GGA-PBEsol run on AlLuO3 [P-3m1] finished: volumetric mass density = 7.875 g/cm³, mean nearest-neighbour distance = 2.065 Å, cell length a = 3.282 Å, lattice constant c = 11.30 Å, average of the 7 shortest interatomic distances from the Al site = 2.127 Å [observed: AlLuO3 (perovskite, Pnma): density = 8.34 g/cm³ (single crystal)]
GGA-PBE run on YLuO3 [P3m1] finished: volumetric mass density = 7.833 g/cm³, mean nearest-neighbour distance = 2.246 Å, cell length a = 3.618 Å, lattice constant c = 5.834 Å, average of the 7 shortest interatomic distances from the Y site = 2.367 Å
PBE+D3(BJ) run on ZrNbS3Te [P3m1] finished: volumetric mass density = 5.335 g/cm³, mean nearest-neighbour distance = 2.570 Å, cell length a = 3.429 Å, lattice constant c = 12.47 Å, average of the 6 shortest interatomic distances from the Nb site = 2.495 Å
r2SCAN meta-GGA run on Nb2ZrN3 [P2/m] finished: volumetric mass density = 7.913 g/cm³, mean nearest-neighbour distance = 2.216 Å, cell length a = 5.489 Å, unit-cell edge length b = 3.159 Å, lattice constant c = 7.722 Å, β (conventional cell) = 90.03 degrees
GGA-PBEsol run on Ta3Sn [Pm-3m] finished: volumetric mass density = 15.07 g/cm³, mean nearest-neighbour distance = 2.954 Å, cell length a = 4.177 Å, average of the 12 shortest interatomic distances from the Ta site = 2.954 Å
GGA-PBEsol run on Al6MoO12 [R-3] finished: volumetric mass density = 4.339 g/cm³, mean nearest-neighbour distance = 1.866 Å, cell length a = 8.604 Å, lattice constant c = 8.054 Å, average of the 6 shortest interatomic distances from the Mo site = 1.902 Å
PBE+D3(BJ) run on vanadium(IV) sulfide [P63/mmc] finished: volumetric mass density = 4.000 g/cm³, mean nearest-neighbour distance = 2.336 Å, cell length a = 3.142 Å, lattice constant c = 11.18 Å, average of the 6 shortest interatomic distances from the V site = 2.336 Å
GGA-PBEsol run on L12 Ni3Ge finished: volumetric mass density = 9.423 g/cm³, mean nearest-neighbour distance = 2.493 Å, cell length a = 3.526 Å, average of the 12 shortest interatomic distances from the Ge site = 2.493 Å [observed: a = 3.567 Å (Cu3Au type)]
GGA-PBEsol run on CdHgZn3Te5 [Cc] finished: volumetric mass density = 6.316 g/cm³, mean nearest-neighbour distance = 2.660 Å, cell length a = 7.638 Å, unit-cell edge length b = 21.98 Å, lattice constant c = 7.638 Å, β (conventional cell) = 109.8 degrees
GGA-PBEsol run on La2Ag2ZnSn [Pc] finished: volumetric mass density = 7.820 g/cm³, mean nearest-neighbour distance = 2.805 Å, cell length a = 5.915 Å, unit-cell edge length b = 6.078 Å, lattice constant c = 8.804 Å, β (conventional cell) = 114.6 degrees
GGA-PBE run on indium trifluoride [Pm-3m] finished: volumetric mass density = 3.870 g/cm³, mean nearest-neighbour distance = 2.096 Å, cell length a = 4.193 Å, average of the 6 shortest interatomic distances from the In site = 2.096 Å [observed: InF3 (hexagonal, R-3c): density = 4.39 g/cm³ (298 K)]
r2SCAN meta-GGA run on Re2HgGa [P4/mmm] finished: volumetric mass density = 16.59 g/cm³, mean nearest-neighbour distance = 2.664 Å, cell length a = 3.107 Å, lattice constant c = 6.664 Å, average of the 14 shortest interatomic distances from the Hg site = 3.071 Å
r2SCAN meta-GGA run on antifluorite disodium telluride finished: volumetric mass density = 2.991 g/cm³, mean nearest-neighbour distance = 3.151 Å, cell length a = 7.278 Å, average of the 4 shortest interatomic distances from the Na site = 3.151 Å [observed: density = 2.9 g/cm³, a = 7.329 Å (antifluorite)]
GGA-PBE run on ordered Sc0.5In0.5N [Fd-3m] finished: volumetric mass density = 6.360 g/cm³, mean nearest-neighbour distance = 2.286 Å, cell length a = 9.223 Å
PBE+D3(BJ) run on WMo2SnSe8 [P-6m2] finished: volumetric mass density = 7.459 g/cm³, mean nearest-neighbour distance = 2.596 Å, cell length a = 3.335 Å, lattice constant c = 26.04 Å, average of the 6 shortest interatomic distances from the Sn site = 2.766 Å
r2SCAN+rVV10 run on CdH2O2 [P-3m1] finished: volumetric mass density = 5.006 g/cm³, mean nearest-neighbour distance = 1.238 Å, cell length a = 3.511 Å, lattice constant c = 4.551 Å, average of the 6 shortest interatomic distances from the Cd site = 2.311 Å [observed: density = 4790 kg/m³ (trigonal, 288 K), a = 3.48, c = 4.67 Å (CdI2 type)]
GGA-PBEsol run on rock-salt SnTe [Fm-3m] finished: volumetric mass density = 6.584 g/cm³, mean nearest-neighbour distance = 3.143 Å, cell length a = 6.287 Å, average of the 6 shortest interatomic distances from the Sn site = 3.143 Å [observed: density = 6.445 g/cm³ (cubic, 298 K), a = 6.313 Å (300 K)]
GGA-PBE run on GaAl2N3 [Cmc21] finished: volumetric mass density = 4.168 g/cm³, mean nearest-neighbour distance = 1.911 Å, cell length a = 9.470 Å, unit-cell edge length b = 5.465 Å, lattice constant c = 5.102 Å, average of the 4 shortest interatomic distances from the Ga site = 1.974 Å
rev-vdW-DF2 run on HgAsNI2 [Amm2] finished: volumetric mass density = 5.641 g/cm³, mean nearest-neighbour distance = 2.303 Å, cell length a = 4.016 Å, unit-cell edge length b = 10.98 Å, lattice constant c = 7.256 Å, avg. 1NN shell distance (As site) = 1.640 Å
GGA-PBEsol run on NiAuCo2In2 [P3m1] finished: volumetric mass density = 11.64 g/cm³, mean nearest-neighbour distance = 2.615 Å, cell length a = 4.322 Å, lattice constant c = 5.321 Å, average of the 14 shortest interatomic distances from the Co site = 2.826 Å
GGA-PBE run on SnSi2O6 [C2] finished: volumetric mass density = 3.357 g/cm³, mean nearest-neighbour distance = 1.669 Å, cell length a = 9.363 Å, unit-cell edge length b = 4.964 Å, lattice constant c = 5.766 Å, β (conventional cell) = 90.74 degrees
rev-vdW-DF2 run on ScB2P3 [Cmcm] finished: volumetric mass density = 3.124 g/cm³, mean nearest-neighbour distance = 1.969 Å, cell length a = 3.312 Å, unit-cell edge length b = 20.81 Å, lattice constant c = 4.920 Å, average of the 3 shortest interatomic distances from the Sc site = 2.501 Å
r2SCAN meta-GGA run on B3Al4NAs6 [R3m] finished: volumetric mass density = 4.177 g/cm³, mean nearest-neighbour distance = 2.105 Å, cell length a = 3.617 Å, lattice constant c = 63.58 Å, avg. 1NN shell distance (B site) = 2.092 Å
GGA-PBE run on titanium(IV) oxide [P6222] finished: volumetric mass density = 2.191 g/cm³, mean nearest-neighbour distance = 1.822 Å, cell length a = 5.756 Å, lattice constant c = 6.327 Å, shortest Ti nearest-neighbor distance = 1.822 Å [observed: TiO2 (rutile, P42/mnm): density = 4260 kg/m³ (298 K)]
GGA-PBEsol run on SnGe2CO8 [Cmm2] finished: volumetric mass density = 5.777 g/cm³, mean nearest-neighbour distance = 1.662 Å, cell length a = 5.655 Å, unit-cell edge length b = 6.279 Å, lattice constant c = 6.540 Å, average of the 6 shortest interatomic distances from the C site = 1.883 Å
GGA-PBE run on Ti2PtNiSn2 [R3m] finished: volumetric mass density = 8.611 g/cm³, mean nearest-neighbour distance = 2.592 Å, cell length a = 4.307 Å, lattice constant c = 21.14 Å, avg. 1NN shell distance (Ti site) = 2.790 Å
GGA-PBE run on LaGaB2O6 [R3] finished: volumetric mass density = 4.500 g/cm³, mean nearest-neighbour distance = 1.553 Å, cell length a = 4.981 Å, lattice constant c = 16.81 Å, average of the 6 shortest interatomic distances from the B site = 2.243 Å
GGA-PBE run on Li2NbBiO6 [R3] finished: volumetric mass density = 5.558 g/cm³, mean nearest-neighbour distance = 2.031 Å, cell length a = 5.404 Å, lattice constant c = 14.59 Å, average of the 6 shortest interatomic distances from the Bi site = 2.157 Å
GGA-PBE run on LuGaAl2S6 [R3] finished: volumetric mass density = 4.173 g/cm³, mean nearest-neighbour distance = 2.433 Å, cell length a = 6.312 Å, lattice constant c = 16.99 Å, average of the 6 shortest interatomic distances from the Lu site = 2.654 Å
GGA-PBEsol run on NiCo2CuAl2 [P-4m2] finished: volumetric mass density = 5.876 g/cm³, mean nearest-neighbour distance = 2.344 Å, cell length a = 4.025 Å, lattice constant c = 10.26 Å, average of the 10 shortest interatomic distances from the Ni site = 2.446 Å
GGA-PBEsol run on NaAu5 [P6/mmm] finished: volumetric mass density = 13.97 g/cm³, mean nearest-neighbour distance = 2.838 Å, cell length a = 5.533 Å, average of the 18 shortest interatomic distances from the Na site = 3.446 Å
GGA-PBE run on Pt3Ni3GeSi2 [P-6] finished: volumetric mass density = 12.36 g/cm³, mean nearest-neighbour distance = 2.396 Å, cell length a = 6.284 Å, lattice constant c = 3.498 Å, average of the 11 shortest interatomic distances from the Pt site = 2.700 Å